First-principles data

Q: What does DFT-r2SCAN give for the (110) surface of PdCd in P4/mmm (4.2 Å film)?
A: The density of states within about 0.2 eV of the Fermi level is 0.369 states/eV per atom.

Task: estimate the BEEF-vdW result for the (100) surface of tetragonal Al₂Pd₅Y in I4/mmm (8.2-Å-thick slab) (remark: doubtful).
Answer: density of states within about 0.2 eV of the Fermi level 0.402 states/eV per atom